[DFT (r2SCAN)] AgCu2Ga2 in P4/mbm, Zn dopant on a Cu site (Zn_Cu), sublattice concentration 1/12: unit-cell parameter a = 7.293 Å, c lattice constant = 2.740 Å, mean dopant–neighbour distance over the 12 closest atoms = 2.768 Å, relative change in volume per atom = 1.174 %
[DFT (r2SCAN)] Sn3Ge2 in C2, In dopant on a Sn site (In_Sn) (site 1 of 6), sublattice concentration 1/18: unit-cell parameter a = 6.197 Å, b = 31.37 Å, c lattice constant = 4.358 Å, mean dopant–neighbour distance over the 4 closest atoms = 2.717 Å, relative change in volume per atom = -0.111 %